Calculated properties

V_Si near the interface of SiO2 on strain-relaxed Si0.5Ge0.5(001), 8.9 Å deep in Si0.5Ge0.5 from interface 2, site coordinated by 2 Ge and 2 Si by DFT-r2SCAN (remark: one site in one model; shallow levels aren't counted) => stable charge with the Fermi level at the VBM of Si0.5Ge0.5 0.00 e, stable charge with the Fermi level at the CBM of Si0.5Ge0.5 -2 e